Simulation summary

Q: What does HSE06 give for mobile holes (h⁺) in zircon-type SmAsO<sub>4</sub>?
A: The peak τ-scaled power factor σS²/τ at 300 K is 35 ×10¹⁰ W/(m K² s), the peak τ-scaled power factor σS²/τ at 600 K is 58 ×10¹⁰ W/(m K² s) and the peak τ-scaled power factor σS²/τ at 900 K is 64 ×10¹⁰ W/(m K² s).

Task: estimate the r2SCAN + SOC result for mobile holes (h⁺) in monoclinic CaV<sub>2</sub>O<sub>6</sub> (C2/m) (remark: The holes are so heavy that they may hop rather than move in bands, which the calculation assumes).
Answer: peak τ-scaled power factor σS²/τ at 300 K 19 ×10¹⁰ W/(m K² s), peak τ-scaled power factor σS²/τ at 600 K 22 ×10¹⁰ W/(m K² s) and peak τ-scaled power factor σS²/τ at 900 K 22 ×10¹⁰ W/(m K² s)

Task: estimate the HSE06 + SOC result for holes in ZrF4 (P21/c) (remark: The holes are so heavy that they may hop rather than move in bands, which the calculation assumes).
Answer: peak τ-scaled power factor σS²/τ at 300 K 12 ×10¹⁰ W/(m K² s), peak τ-scaled power factor σS²/τ at 600 K 11 ×10¹⁰ W/(m K² s) and peak τ-scaled power factor σS²/τ at 900 K 11 ×10¹⁰ W/(m K² s)

Q: What does HSE06 + SOC give for holes in SrGeTeO6 (P312) (remark: The holes are so heavy that they may hop rather than move in bands, which the calculation assumes)?
A: The peak τ-scaled power factor σS²/τ at 300 K is 19 ×10¹⁰ W/(m K² s), the peak τ-scaled power factor σS²/τ at 600 K is 20 ×10¹⁰ W/(m K² s) and the peak τ-scaled power factor σS²/τ at 900 K is 20 ×10¹⁰ W/(m K² s).

Task: estimate the HSE06 + SOC result for mobile holes (h⁺) in cubic YScF<sub>6</sub> (Fm-3m).
Answer: peak τ-scaled power factor σS²/τ at 300 K 33 ×10¹⁰ W/(m K² s), peak τ-scaled power factor σS²/τ at 600 K 42 ×10¹⁰ W/(m K² s) and peak τ-scaled power factor σS²/τ at 900 K 44 ×10¹⁰ W/(m K² s)

Q: What does r2SCAN + SOC give for n-type conduction in monoclinic SrPt<sub>4</sub>As<sub>6</sub> (C2/c) (remark: The undoped crystal's own electrons and holes change the coefficient by 10 μV/K or more up to 10¹⁹ per cm³ at 600 K and up to 10¹⁹ at 900 K, and the second set's often at heavier doping and lower temperature too. Those values hang on the gap, and on giving electrons and holes the same relaxation time. r2SCAN usually makes a gap too narrow. HSE06 gives these bands a gap of 0.49 eV)?
A: The peak τ-scaled power factor σS²/τ at 300 K is 5.7 ×10¹⁰ W/(m K² s), the peak τ-scaled power factor σS²/τ at 600 K is 15 ×10¹⁰ W/(m K² s) and the peak τ-scaled power factor σS²/τ at 900 K is 26 ×10¹⁰ W/(m K² s).

Q: What does HSE06 + SOC give for n-type conduction in tetragonal La<sub>2</sub>Ag<sub>2</sub>O<sub>2</sub>TeSe (P4mm)?
A: The maximum PF/τ at 900 K with a Seebeck coefficient of at least 100 μV/K in magnitude is 9.6 ×10¹⁰ W/(m K² s).

Task: estimate the r2SCAN + SOC result for mobile holes (h⁺) in stillwellite-type SrBPO<sub>5</sub>.
Answer: peak τ-scaled power factor σS²/τ at 300 K 16 ×10¹⁰ W/(m K² s), peak τ-scaled power factor σS²/τ at 600 K 25 ×10¹⁰ W/(m K² s) and peak τ-scaled power factor σS²/τ at 900 K 28 ×10¹⁰ W/(m K² s)